Simulation summary

## Al-deficient site (V_Al) with 3 H added, close to the a-Al2O3/a-InGaZnO4 interface, 1.8 Å into the a-Al2O3 from interface 1
HISS results
remark: one site in one model; includes a wider rearrangement of the stack; not checked against measurements
−ΔE for the capture of 3 free H atoms, EF at the CBM of a-InGaZnO4: 10.02 eV